Simulation summary

At the anisotropic Eliashberg theory in r²SCAN level, InNTi2 MAX phase shows an anisotropic Migdal–Eliashberg critical temperature T_c (r²SCAN, SOC-corrected where applicable) of 1.8 K.

At the r²SCAN+rVV10 level, orthorhombic S2Si shows a density of 2.10 g/cm3, an energy above the lowest-energy combination of other phases of 7 meV per atom and a cohesive energy of the solid of 4.40 eV/atom. As measured, it has a density of 2 g/cm³ and a cohesive energy of 4.21 eV per atom (heats of formation).

According to HSE06 hybrid DFT, orthorhombic Al4O7Ra in Pnma has a computed E_g^dir of 5.89 eV and a computed band-gap energy (incl. SOC) of 5.80 eV.

At the r²SCAN+rVV10 level, the (112) surface of Sn2Te3 in P4/nmm shows a workfunction of 4.60 eV.

According to Boltzmann equation in r²SCAN, InAlSb2 in P-4m2 has a coherence fraction κ_C/(κ_P + κ_C) at 300 K from r2SCAN BTE calculations of 0.21 %, a κ_L anisotropy (max/min) at 300 K from the r²SCAN phonon BTE of 1.30, a 300 K lattice thermal conductivity (LTC) in the lowest-κ direction from r2SCAN Boltzmann transport calculations of 14.26 W/(m K), an average relative linewidth ⟨Γ/ω⟩ at 300 K from the r2SCAN phonon Boltzmann equation of 0.51 % and a mean phonon thermal conductivity at 300 K calculated with the r2SCAN functional of 17.1 W/(m K).

According to r2SCAN meta-GGA, monoclinic CaPd4Si3 in P2_1/m has a density of 6.89 g/cm3, an energy above the lowest-energy combination of other phases of 65 meV per atom, a cohesive energy of the solid of 4.76 eV/atom and a DOS at the Fermi level of 0.36 per eV per atom.

At the r2SCAN meta-GGA level, the (001) surface of Ba2TiSi2O8 in P4bm (remark: may be polar) shows a specific surface energy of 1.13 J/m².

At the r²SCAN+rVV10 level, monoclinic Bi2In2Sn in C2/m shows a computed energy gap of 0.00 eV.

According to HSE06 hybrid DFT, orthorhombic O2Ta3 in Aem2 has an atomic volume of 14.2 Å³ per atom.

At the OFR2 level, Ti2TaMo2 in R-3m shows a total magnetic moment per atom of 0.00 μB per atom.

According to r2SCAN meta-GGA, the monoclinic Ag2GeMgS4(101) surface in Pc has a specific surface energy of 0.48 J/m².

At the r2SCAN meta-GGA level, Zr7Te in Fm-3m shows a density of 7.04 g/cm3, an energy above the lowest-energy combination of other phases of 108 meV per atom, a cohesive energy of the solid of 5.43 eV/atom and a DOS at the Fermi level of 0.98 per eV per atom.